Simulation summary

(111) Fr₂PdBr₆ surface (space group Fm3̄m, #225), 18.6 Å thick film by r2SCAN -> theoretical direct band gap 1.087 eV
NaSr₄B₃N₆ (space group Im3̄m, #229) by r2SCAN+D3(BJ)-ATM -> theoretical maximum bandgap in the neighbourhood of the Fermi energy 2.514 eV, theoretical gap between the highest occupied and lowest unoccupied levels 2.514 eV
(110) AgInBi surface (space group F4̄3m, #216), 12.0 Å thick film by r2SCAN -> specific surface energy 0.43 J/m2
(110) WSnS₃Se surface (space group Imm2, #44), 15.3 Å thick film by PBEsol -> D(E) averaged from about 0.2 eV below to about 0.2 eV above EF 0.394 states/eV per atom
Y₃PtAl₃Ge₂ (space group P6̄2m, #189) by MACE-MPA-0 (machine-learned potential) -> B0 84 GPa
(110) ZrGeO₄ surface (space group I4₁/amd, #141), 4.7 Å thick film by r2SCAN+rVV10 -> electron affinity (EA) 4.16 eV
SrCa₂WN₄ (space group Pmn2₁, #31), neutral vacant Sr site (VSr), periodic cell with 32 atoms by LDA -> net magnetic moment of the simulation cell (spin only) 2 Bohr magnetons, highest spin magnetic moment among all atomic sites 0.226 Bohr magnetons
Ta2W2S7Te (space group P3m1), V substituting for W (next to 3 S and 3 Te), 1 in 8 by rVV10 -> substitutional energy -0.44 eV
HgZn₄SeTe₄ (space group Cm, #8) by PBEsol -> cell parameter a 7.423 Å, length of lattice vector b 4.302 Å, unit-cell parameter c 17.75 Å, calculated density 6.218 g cm⁻³, nearest-neighbor distance averaged over all atoms 2.595 Å, average distance d_avg from Zn to the 4 nearest atoms 2.605 Å
Sc3AgIn2 (space group P4/mmm), (110) surface, 9.5 Å film by rMS-RPBEl (remark: doubtful: it includes the strain energy of another functional's geometry) -> specific surface energy 1.05 J/m2
(010) Sr₅CaO₆ surface (space group C2/m, #12), 10.8 Å thick film by vdW-DF3-opt2 (remark: doubtful: it includes the strain energy of another functional's geometry) -> specific surface energy 1.30 J/m2
ScVFe4 (space group F-43m), neutral C interstitial, 24-atom cell, from the pure elements by r2SCAN (remark: doubtful) -> defect formation energy 0.71 eV